| Formula | Space group | System | Method | Remark | Result |
|---|---|---|---|---|---|
| gas-phase dissociative electron attachment e⁻ + BMe2(AsH3) → BMe(AsH3) + CH3⁻ | - | - | ωB97M-V//ωB97X-D3(BJ) | not checked against measurements; a ground state's spin is unsure; the neutral has a lower form | thermochemical threshold energy at 0 K 3.48 eV |
| LaSi₂ | I4₁/amd | lanthanum self-interstitial, in an open site, not as a dumbbell, lowest such form found | r2SCAN + dilute-defect thermodynamics with r2SCAN vibrations | not checked against measurements | log10 of the equilibrium concentration per lattice site at 400 °C (stoichiometric crystal) -55.4; log10 of the equilibrium concentration per lattice site at 400 °C (0.2 at.% excess La) -48.2; log10 of the equilibrium concentration per lattice site at 400 °C (0.2 at.% excess Si) -58.9 |
| Mo(110), with half a layer of O in threefold hollows (2×1) | - | N atom (in C8H24N4Ta; bonded to 2 C and Ta; one of 3 alike) of reacted Ta(NMe2)5 (split into C8H24N4Ta (on Mo and O) and C2H6N (on Mo)), coverage 0.89 per nm² | PBEsol ΔSCF on r2SCAN+rVV10 geometries | not checked against measurements; other products may be lower; the hole is probably overscreened in this small cell | core-level N 1s binding-energy shift (relative to N bonded to 2 C and Ta in gaseous Ta(NMe2)5, the mean over its unlike such atoms, after adding the adsorbate-free surface's work function) 0.70 eV |
| AlBrI₂ on Al-terminated Al₃Ta(110) | - | - | rev-vdW-DF2 | - | shortest bond from adsorbate Al to surface Ta 2.69 Å; shortest bond from adsorbate Al to surface Al 2.91 Å; shortest bond from adsorbate Br to surface Al 2.61 Å; shortest bond from adsorbate I to surface Al 2.92 Å; Al-Br bond length within the adsorbate 2.50 Å; longest Al-I bond length within the adsorbate 2.72 Å |
| hydrogen interstitial (H_i) in amorphous In-Zn oxide with In:Zn = 2:1 | - | 168-atom sample no. 3 | HSE06 + transition-state theory with r2SCAN prefactors | a learned potential made the glass; the activation energy is too high, to judge by measurements; the highest saddle's energy is only estimated | log10 of the defect's diffusivity in cm²/s (charge +1, at 100 °C) -23.9; log10 of the defect's diffusivity in cm²/s (charge +1, at 200 °C) -19.3; log10 of the defect's diffusivity in cm²/s (charge +1, at 300 °C) -16.3; log10 of the defect's diffusivity in cm²/s (charge +1, at 400 °C) -14.1 |
| isolated neutral V–Kr diatomic system | - | lowest electronic state found, spin-unrestricted | scalar-relativistic CCSD(T) | unlike r2SCAN's | net number of unpaired spins (2.6 Å apart) 3; net number of unpaired spins (2.8 Å apart) 3; net number of unpaired spins (3 Å apart) 3 |
| the gas-phase reaction Se(NMe2)2 + H2O → Se(NMe2)(OH) + HNMe2 | - | - | PBE0-D3(BJ) | not checked against measurements | reaction enthalpy at 298 K 27.6 kJ/mol; reaction entropy at 298 K and 1 bar 36 J/(mol K) |
| beta-Si₃N₄ | - | vanadium-on-silicon substitution | DD-RSH-CAM | - | distance from the V atom to its nearest neighbour, N (charge +1) 1.77 Å; displacement of the V atom from the lattice site (charge +1) 0.05 Å; distance from the V atom to its nearest neighbour, N (charge 0) 1.83 Å; displacement of the V atom from the lattice site (charge 0) 0.07 Å; distance from the V atom to its nearest neighbour, N (charge -1) 1.89 Å; displacement of the V atom from the lattice site (charge -1) 0.09 Å |
| a-In–Ga–Zn–O with cation ratio In:Ga:Zn = 1:1:2 | - | O atom (bonded to 1 In and 3 Zn at 1.92 to 2.29 Å) (the lower in coupling of 2 such), defect-free, quenched sample 6 | r2SCAN with semicore states | such values missed their lab check; a learned potential made the glass; the sign means little, as η is near 1 | quadrupole coupling C_Q of ¹⁷O 2.04 MHz |
| t-HfO₂ (001) slab in vacuum (P42/nmc, 3 cation layers) | - | indexed on a 3.6 × 3.6 × 5.2 Å cell, bare, held to its symmetry | r2SCAN+rVV10 | not checked against measurements; keeps its phase only while its symmetry is held | mean bond length in cation layer 1 (counted from the surface, mean of both faces) 2.032 Å; mean bond length in cation layer 2 (counted from the surface, mean of both faces) 2.068 Å |
| SiH₃I adsorbed at the (011) face of IrSi with Si termination (axis convention b < a < c) | - | - | r2SCAN+rVV10//rev-vdW-DF2 | the same calculation in rev-vdW-DF2 missed its lab check on binding energies; some starts fell apart, so it may be short-lived | harmonic free energy of adsorption at 10 Pa (200 °C) 0.49 eV; harmonic free energy of adsorption at 10 Pa (300 °C) 0.72 eV; harmonic free energy of adsorption at 10 Pa (400 °C) 0.95 eV |
| a-In–Ga–Zn–O with cation ratio In:Ga:Zn = 4:1:1 | - | In atom (bonded to 6 O; 2.74 Å from the defect) at interstitial H (charge +1; as a hydroxyl; nearest metals Zn at 2.2 Å, Zn at 2.3 Å, In at 2.7 Å, In at 2.7 Å and In at 2.8 Å) | LAK on r2SCAN geometries | such values missed their lab check, which had only other elements; a learned potential made the glass; includes a lasting rearrangement of the glass | quadrupole coupling C_Q of ¹¹⁵In -197 MHz |